DFT results

Crystal; Case; Functional; Remark; d_Sb–Se (4 nearest Se) [angstrom]; Sb–Se bond-stretching force constant (4 nearest Se neighbours) [eV/Å²]
zincblende ZnSe; Sb_Zn, charge +1; DFT (PBEsol); from a small supercell, whose images affect the defect strongly; 2.73; 4.4